First-principles data

At the DFT (PBEsol) level, MgZn3O4 (space group Pm, monoclinic) (+1.5% uniaxial deformation along [001]) (remark: without LO-TO splitting) shows a top zone-centre optical mode of 541 cm-1.